Simulation summary

With PBEsol ΔSCF on r2SCAN+rVV10 geometries, we obtain for a surface Zr atom (bonded to 6 O, and to N of the adsorbate; 0.9 Å below the adsorbate-free surface's top heavy atom; one of 2 alike) beside intact adsorbed Ti(NMe2)4 on ZrO2(-111) (monoclinic, clean surface) (θ = 0.75 nm⁻²) (remark: its lab check passed, but had no case like this; less sure for a transition metal in a compound) a ΔE_B(Zr 3d5/2) relative to the substrate line of -0.31 eV.